Simulation summary

When La$_6$MoO$_{12}$(21$\bar{3}$1) surface (space group R$\bar{3}$) (top layer O, then O and 2 O) is calculated with DFT (r2SCAN), the surface formation energy is 0.66 J/m^2.
We ran DFT (r2SCAN) on the (111) surface of Ba2PtHfO6 (space group Fm-3m) (ending in half a plane of Pt over BaO3) and found that its surface formation energy is 1.83 J/m^2.
When the (100) surface of CoSO4 (space group Pnma) (ending in O over S and 3 O) is calculated with r2SCAN+U, the surface formation energy is 0.83 J/m^2.
When the (111) surface of LaV3O9 (space group P21/m) (ending in half a plane of O over half a plane of O, half a plane of O and O) is calculated with DFT (r2SCAN), the surface formation energy is 0.45 J/m^2.